Simulation summary

formula, case, theory, remark, ΔEr (each adsorbed species calculated separately) [eV]
the reaction SiH3Cl* → SiH2Cl* + H* on Ni/Si-terminated NiSi(111) precovered with 7.8 Ni per nm², 1.16 nm² cell, rev-vdW-DF2, not checked against measurements; an adsorbed state may be short-lived; it may split as it lands, -0.97